beryllium sulfide (BeS) (P42/mnm, No. 136), +1.5% equibiaxial strain in (001); GGA-PBEsol; energy difference ΔE with respect to the unstrained lattice 3.118 meV atom⁻¹; average in-plane stress (tensile positive) 2.466 GPa
Cs2CdZnF6 (Fm-3m); GGA-PBEsol; volume 16 Å³ per atom
Y2MoO2 (I4/mmm); r²SCAN (remark: not the ground state); volume 19 Å³ per atom
LaAgTe (P4/nmm, No. 129), +1.5% uniaxial strain parallel to [100]; vdW-DF2; electronic density of states near the Fermi level (within about 0.2 eV) 0.225 states/eV per atom; energy difference ΔE with respect to the unstrained lattice 0.908 meV atom⁻¹; uniaxial stress (tension positive) 0.624 GPa
BaPtIn5 (P4/mmm, No. 123); SG4; lowest q = 0 optical phonon frequency ν_opt (minus sign if imaginary) 54.18 cm⁻¹
Sr4OSe3 (R-3m, No. 166); HSE; theoretical minimum direct band gap 3.512 eV
HgSe (P42/mnm); vdW-DF3-opt2; formation enthalpy -0.1 eV/atom; vs experiment: HgSe (F-43m): formation enthalpy -43.3 kJ/mol
IrAgCu2Al4 (P3m1, No. 156); AM05; theoretical band gap 0.0 eV
MgLa2Y (P4mm, No. 99); SOGGA (remark: without LO-TO splitting); highest phonon wavenumber at q = 0 (without LO–TO splitting) 209 cm⁻¹
MgPt2In (I4/mmm), -1.5% biaxial strain in the (001) plane; GGA-PBEsol; electronic density of states near the Fermi level (within about 0.2 eV) 0.214 states/eV per atom; average vF 11.30 10⁵ m/s; energy difference ΔE with respect to the unstrained lattice 5.083 meV atom⁻¹; average in-plane stress (tensile positive) -3.618 GPa
hcp aluminum (P63/mmc, No. 194), applied [1-100]–[0001] shear of +3.6%; HSE; theoretical band gap 0.0 eV; vs experiment: unstrained Al (Fm-3m): band gap 0 eV (a metal, no gap)
YScIn2N4 (P4/mmm, No. 123); r²SCAN (remark: without LO-TO splitting); highest phonon wavenumber at q = 0 (without LO–TO splitting) 513 cm⁻¹